First-principles data

surface-fluorinated monoclinic ZrO2(-111) (F coverage: 18.0 atoms/nm²), reaction Zr* + N2H4(g) → Zr(N2H4)* at a top Zr atom (originally bonded to 6 F; already out on the surface, 6.4 Å from its lattice site), rebuilt surface structure, A_cell = 1.33 nm² by RPBE//r²SCAN+rVV10 (remark: not checked against measurements; a state may be metastable; includes a rearrangement of the surface; the surface has many rebuilt forms, and lower ones may exist; the surface is metastable, as it has a lower form) => energy of reaction for ligand uptake 0.52 eV
amorphous ZrF4, reaction Zr* + F* + Ga(NMe2)3(g) → Zr(NMe2)* + GaF(NMe2)2(g) at a top Zr atom (originally bonded to 6 F), 1.39 nm² cell by rev-vdW-DF2//r²SCAN+rVV10 (remark: not checked against measurements; one site of one small amorphous model) => energy of reaction for ligand uptake 0.03 eV